Task: estimate the r2SCAN+rVV10 result for Br$_4$TlY (C2/m).
Answer: mean Bader basin volume (Tl) 33.1 Å³, mean Bader basin volume (Y) 14.8 Å³ and mean Bader basin volume (Br) 38.7 Å³

Task: estimate the r2SCAN meta-GGA result for RhSc$_2$Sn (P4/mmm).
Answer: mean Bader basin volume (Sc) 11.6 Å³, mean Bader basin volume (Rh) 24.9 Å³ and mean Bader basin volume (Sn) 30.4 Å³

Task: estimate the r2SCAN+rVV10 result for NaRb$_3$Se$_8$U$_3$ (C2/m).
Answer: mean Bader basin volume (Rb) 29.2 Å³, mean Bader basin volume (Na) 9.4 Å³, mean Bader basin volume (U) 21.2 Å³ and mean Bader basin volume (Se) 39.1 Å³

Q: What does r2SCAN meta-GGA give for SnY (Pnma)?
A: The mean Bader basin volume (Y) is 18.4 Å³ and the mean Bader basin volume (Sn) is 36.6 Å³.

Task: estimate the r2SCAN+U+rVV10 result for Cd$_2$Cl$_8$MnPb (P2/m).
Answer: mean Bader basin volume (Pb) 23.6 Å³, mean Bader basin volume (Cd) 16.2 Å³, mean Bader basin volume (Mn) 11.5 Å³ and mean Bader basin volume (Cl) 29.6 Å³

Task: estimate the r2SCAN meta-GGA result for CuGa$_2$MnPt$_2$Ti$_2$ (P$\bar{4}$m2).
Answer: mean Bader basin volume (Ti) 9.7 Å³, mean Bader basin volume (Mn) 12.7 Å³, mean Bader basin volume (Pt) 22.0 Å³, mean Bader basin volume (Cu) 13.3 Å³ and mean Bader basin volume (Ga) 13.3 Å³

Task: estimate the r2SCAN+U result for K2RhPu3O12 (P1).
Answer: mean Bader basin volume (K) 21.8 Å³, mean Bader basin volume (Rh) 11.3 Å³, mean Bader basin volume (Pu) 14.1 Å³ and mean Bader basin volume (O) 15.6 Å³

Q: What does r2SCAN meta-GGA give for AsBeCaH (R$\bar{3}$m)?
A: The mean Bader basin volume (Ca) is 13.3 Å³, the mean Bader basin volume (Be) is 2.8 Å³, the mean Bader basin volume (As) is 35.6 Å³ and the mean Bader basin volume (H) is 11.1 Å³.